At the LAK ΔSCF on r2SCAN geometries level, an In atom (neighbours O at 2.12, 2.17, 2.19, 2.31 and 2.63 Å; H at 1.78 Å; nearest metal Zn at 3.08 Å; 1.78 Å from the defect) at an O vacancy holding one H (charge +1; as H on metal; the missing O was bonded to 1 In, 1 Ga and 1 Zn; nearest metals In at 1.9 Å, Ga at 2.3 Å, Zn at 2.4 Å, In at 2.8 Å and In at 3.4 Å) in amorphous InGaZnO4 (remark: not checked against measurements; a learned potential made the glass; without the cell's charged background, about 0.2 eV higher per unit of positive charge) shows a core-level In 3d binding-energy shift (relative to its element's mean in the defect-free film) of -0.05 eV.